First-principles data

Calculations on tetragonal P<sub>2</sub>ScZr (space group I4<sub>1</sub>/amd) with r2SCAN+SOC yield a calculated electronic band gap of 0.00 eV.
With DFT-PBEsol, we obtain for monoclinic GeSSnTe (space group Pm) (biaxially strained by -1% in the (100) plane) a lowest q = 0 optical phonon frequency ν<sub>opt</sub> (minus sign if imaginary) of 50.97 cm⁻¹.